First-principles data

r2SCAN on HSE06 geometries run on rutile GeO2, point defect Tc_Ge, charge +1, spin 1, about C2h symmetry, nucleus: O with 2 Ge at 1.88 to 1.92 Å and 1 Tc at 1.94 Å, 1.94 Å from the atom with the most spin, mean of 2 alike (remark: the ground state is unsure) finished: ¹⁷O NQCC = 5.87 MHz, spin density integrated over the atom's Voronoi cell = 0.099 electrons
r2SCAN on HSE06 geometries run on MgO in Fm-3m, Na on Mg's site, charge 0, spin 1/2, about Cs symmetry, nucleus: O with 5 Mg at 2.02 to 2.12 Å and 1 Na at 2.21 Å, 3.09 Å from the atom with the most spin (remark: HSE06, which gave the structure, may spread the hole too far; its structure isn't quite that of the measured centre; the sign means little, as η is near 1) finished: ¹⁷O NQCC = -1.43 MHz
r2SCAN on HSE06 geometries run on monoclinic Ga2O3, V_O-In_Ga complex, charge +1, spin 1/2, on the Ga site with 4 O at a mean 1.84 Å and the O site with 3 Ga at a mean 1.91 Å, about Cs symmetry, nucleus: O with 3 Ga at 1.84 to 1.97 Å, 3.05 Å from the atom with the most spin, mean of 2 alike (remark: this charge is never the stable one) finished: ¹⁷O NQCC = 4.04 MHz, spin density integrated over the atom's Voronoi cell = 0.031 electrons
r2SCAN on HSE06 geometries run on monoclinic HfO2, H_i-Nb_Hf complex, charge +1, spin 1/2, about C1 symmetry, nucleus: O with 1 H at 1.91 Å, 1 Nb at 2.05 Å and 2 Hf at 2.08 to 2.14 Å, 2.05 Å from the atom with the most spin finished: ¹⁷O NQCC = -1.52 MHz, spin density integrated over the atom's Voronoi cell = 0.034 electrons
r2SCAN on HSE06 geometries run on alpha-quartz SiO2 in P3221, Ga on Si's site next to interstitial Li, charge +1, spin 1/2, about C1 symmetry, nucleus: O with 1 Si at 1.61 Å, 1 Ga at 1.81 Å and 1 Li at 1.94 Å, 3.02 Å from the atom with the most spin (remark: HSE06, which gave the structure, may spread the hole too far) finished: ¹⁷O NQCC = -4.73 MHz, spin density integrated over the atom's Voronoi cell = 0.040 electrons
r2SCAN on HSE06 geometries run on ZnO, Na_Zn-Cu_Zn complex, charge -1, spin 1/2, about Cs symmetry, nucleus: O with 4 Zn at 1.97 to 1.99 Å, 4.92 Å from the atom with the most spin, mean of 2 alike finished: ¹⁷O NQCC = 0.13 MHz, spin density integrated over the atom's Voronoi cell = 0.004 electrons
r2SCAN on HSE06 geometries run on rutile SnO2, point defect Cr_Sn, charge +1, spin 1/2, about D2h symmetry, nucleus: O with 1 Cr at 1.90 Å and 2 Sn at 2.12 to 2.14 Å, 1.9 Å from the atom with the most spin, mean of 4 alike (remark: the ground state is unsure) finished: ¹⁷O NQCC = 3.53 MHz, spin density integrated over the atom's Voronoi cell = -0.044 electrons
r2SCAN on HSE06 geometries run on HfZrO4 in Pc, Y_Zr-F_O complex, polar orthorhombic phase, Hf and Zr in alternate (001) planes, charge -1, spin 1/2, on the O site with 1 Hf and 2 Zr at a mean 2.11 Å, about C1 symmetry, nucleus: O with 2 Zr at 2.01 to 2.21 Å and 1 Hf at 2.08 Å, 2.21 Å from the atom with the most spin (remark: this charge is never the stable one) finished: ¹⁷O NQCC = 1.58 MHz, spin density integrated over the atom's Voronoi cell = 0.051 electrons